| Formula | Space group | System | Functional | Result |
|---|---|---|---|---|
| Sn7Ge4Si | P3m1 | neutral Ge vacancy (site 2 of 4), 36-atom cell | DFT (LDA) | density of electronic states g(E) within roughly 0.4 eV on either side of the Fermi level 0.222 states/eV per atom |
| ScHfSn | P4/nmm | (100) surface, 10.5 Å film | DFT (r2SCAN) | calculated bandgap 0.00 eV |